According to r²SCAN ΔSCF on r²SCAN+rVV10 geometries, an O atom (in C7H9O3Ru; bonded to O and C; one of 2 alike) of the adsorbed product of the step O-Ru(EtCp)* + O3 → O-Ru(EtCpO3)* (earlier: Ru(EtCp)(dmpd) binds at O-H and loses dmpd as Hdmpd; dmpd = 2,4-dimethylpentadienyl) on (101) surface of α-cristobalite SiO2 with a single-silanol density of 4.9 nm⁻² (coverage 0.61 per nm²) (remark: its lab check passed, but had no case like this; the product may have lower forms) has an O 1s CLS in the initial-state approximation, relative to the substrate peak of 1.69 eV.

According to r²SCAN ΔSCF, a substitutional Cd impurity at the Hf site in monoclinic HfO2 (P2_1/c, #14) (charge 0, atom: O with 1 O at 1.49 Å and 3 Hf at 2.21 to 2.27 Å, 4.5 Å from the defect) (remark: such values missed their lab check) has an O 1s BE shift due to initial-state effects, relative to the same lattice site in the pristine bulk of 3.03 eV.

At the r²SCAN ΔSCF on r²SCAN+rVV10 geometries level, an O atom (bonded to C and Si) of intact adsorbed Si(OEt)4 on clean c-TaN(100) with a distorted structure (coverage 0.65 per nm²) (remark: not checked against measurements; the thin slab distorts; the surface is metastable, as it has a lower form; the slab is probably too thin, so it may be 0.4 eV off) shows an initial-state part of the O 1s shift (relative to O bonded to C and Si in gaseous Si(OEt)4, after adding the adsorbate-free surface's work function) of 0.93 eV.

According to r²SCAN ΔSCF on r²SCAN+rVV10 geometries, an O atom (bonded to H and C, and to La of the surface; donating an H bond to O) of intact adsorbed acetylacetone (enol) on pristine hexagonal La2O3(0001) (coverage 0.83 per nm²) (remark: not checked against measurements; at best metastable, as a reacted form is lower) has an initial-state part of the O 1s shift (relative to O bonded to H and C in gaseous Hacac) of -0.81 eV.

At the PBEsol ΔSCF on HSE06 geometries level, an O atom (bonded to 1 H at 1.01 Å, 2 In at 2.12 to 2.19 Å and 1 W at 2.37 Å; bonded to the added H and W; 6.0 Å into the amorphous InGaZnO4 from the other interface) at W on Ga's site with added H (charge +3; spin moment 1 μB; 6.8 Å into the amorphous InGaZnO4 from the interface) in a stack of amorphous InGaZnO4 capped with amorphous SiO2 (remark: atoms' shifts narrowly missed their lab check; one small model of the interface; includes a wider rearrangement of the stack; an unsure alignment) shows an initial-state component of the O 1s CLS vs. the same atom in the defect-free cell of 1.70 eV and a screening part of the defect-induced O 1s core-level shift (same atom, with vs. without the defect) of 0.44 eV.

At the PBEsol ΔSCF on HSE06 geometries level, an O atom (bonded to 2 Si at 1.62 to 1.71 Å with an angle of 167°; 3.8 Å from the defect's centre; 0.1 Å into the amorphous SiO2 from the interface) at a Si vacancy (charge -1; spin moment 1 μB; 3.4 Å into the Si0.75Ge0.25 from the interface) in a stack of SiO2/Si0.75Ge0.25(001) strained to Si (remark: atoms' shifts narrowly missed their lab check; one small model of the interface; the alloy is an ordered stand-in; atoms move off their sites; a bond of the stack has broken; the defect has rebonded away from its first site) shows an initial-state component of the O 1s CLS vs. the same atom in the defect-free cell of -0.20 eV and a screening part of the defect-induced O 1s core-level shift (same atom, with vs. without the defect) of -0.50 eV.

According to r²SCAN ΔSCF on r²SCAN+rVV10 geometries, an O atom (in HO2; bonded to H and O, and to Ti of the surface; donating an H bond to O) of the adsorbed product of the step OH* + H2O2 → OOH* + H2O on hydroxylated anatase TiO2(001), with 4.7 terminal OH per nm² (coverage 0.78 per nm²) (remark: the real surface's full reconstruction is left out; the product may have lower forms) has an O 1s CLS in the initial-state approximation, relative to the substrate peak of 2.35 eV.

According to r²SCAN ΔSCF on r²SCAN+rVV10 geometries, an O atom (in C6H14O3V; bonded to V) of the adsorbed product of the step N-H* + VO(OiPr)3 → N-VO(OiPr)2* + iPrOH on (0001) surface of β-Si3N4 with NH2 and NH coverages of 6.0 and 6.0 nm⁻² (coverage 0.67 per nm²) (remark: not checked against measurements; the product may have lower forms) has an initial-state part of the O 1s shift (relative to O bonded to V in gaseous VO(OiPr)3) of -0.54 eV.

According to PBEsol ΔSCF on HSE06 geometries, an O atom (bonded to 2 Si at 1.63 Å with an angle of 131°; 2.2 Å from the defect's centre; 0.8 Å into the 4H-SiC from the interface) at a Si vacancy (charge -1; spin moment 1 μB; 2.2 Å into the 4H-SiC from the interface) in a stack of SiO2 on 4H-SiC(11-20) (remark: atoms' shifts narrowly missed their lab check; one small model of the interface; includes a wider rearrangement of the stack; atoms move off their sites; includes this model's interface dipole) has an initial-state contribution to the O 1s core-level shift relative to the mean line position inside defect-free amorphous SiO2 of -0.41 eV and a final-state shift ΔE_FS(O 1s) vs. the mean line inside a-SiO2 without the defect of -0.95 eV.

According to PBEsol ΔSCF on HSE06 geometries, an O atom (bonded to 2 Al at 1.82 to 1.83 Å and 1 Ga at 1.95 Å; 2.5 Å from the defect's centre; 1.0 Å into the amorphous Al2O3 from the interface at the Ga face (0001) of Al0.25Ga0.75N) at an O vacancy (charge +1; spin moment 1 μB; 3.0 Å into the amorphous Al2O3 from the interface at the Ga face (0001) of Al0.25Ga0.75N) in a stack of Al2O3/Al0.25Ga0.75N(0001) stack (remark: atoms' shifts narrowly missed their lab check; one small model of the interface; the glass has partly ordered) has an initial-state contribution to the O 1s core-level shift relative to the mean line position inside defect-free amorphous Al2O3 of 0.56 eV and a final-state shift ΔE_FS(O 1s) vs. the mean line inside a-Al2O3 without the defect of -0.68 eV.

According to r²SCAN ΔSCF on r²SCAN+rVV10 geometries, a surface O atom (bonded to H and 2 Zn; accepting an H bond from O; 0.2 Å above the adsorbate-free surface's top heavy atom) beside the adsorbed product of the step O-H* + In(NMe2)3 → O-In(NMe2)2* + HNMe2 on hydroxylated wurtzite ZnO(0001), with 5.6 bridging OH per nm² (coverage 0.92 per nm²) (remark: its lab check passed, but had no case like this; the slab has an unscreened polarization field; the slab's own field lowers the top's lines by roughly 0.2 eV against the substrate's; the product may have lower forms) has an O 1s CLS in the initial-state approximation, relative to the substrate peak of 0.26 eV.